Simulation summary

LDA run on LaAsO₃ (P2₁/m, #11) finished: computed band-gap energy = 2.63 eV
HSE06 run on Ni3SO6 (R3), +1.5% biaxial strain in the (0001) plane (remark: not the ground state) finished: computed band-gap energy = 2.97 eV
LDA run on SiSe₂ (Ibam, #72), +1.5% (100) biaxial strain, out-of-plane dimension fixed finished: computed band-gap energy = 1.36 eV [expt.: unstrained SiSe2 (phase not stated): band gap = 2.4 eV]
r2SCAN run on HfMo2N3 (C2/m), +1.6% uniaxial strain along [010], other dimensions held finished: computed band-gap energy = 0.00 eV
r2SCAN run on CdI₂, isolated sheet finished: computed band-gap energy = 2.95 eV
HSE06@PBE run on Ta2O5 (I4/mmm), at 10 GPa finished: computed band-gap energy = 3.68 eV [expt.: Ta2O5 (phase not stated) at ambient pressure: band gap = 3.9 eV]
GLLB-SC run on ordered GeS₀.₂₅Te₀.₇₅ (Pm, #6), +4.5% biaxial strain parallel to (010) (remark: doubtful: the cells may differ in a second way, such as a distortion that only some of them made, so their differences needn't come from the stated change) finished: computed band-gap energy = 0.61 eV
WC run on ScSn₂BiO₆ (Imm2, #44) finished: computed band-gap energy = 0.28 eV
HSE06@PBE run on Sn₃PtS₆Se₂ (Cm, #8), external pressure of 1 GPa finished: computed band-gap energy = 1.36 eV
HSE06 run on Sc3GaN4 (P4/mmm), on the lattice of Sc3InN4 finished: computed band-gap energy = 1.36 eV
PW91 run on TiMoN (Imma) finished: computed band-gap energy = 0.00 eV
HSE06 run on RbYOTe (Pmm2, #25), -0.75% biaxial strain parallel to (001) finished: computed band-gap energy = 0.85 eV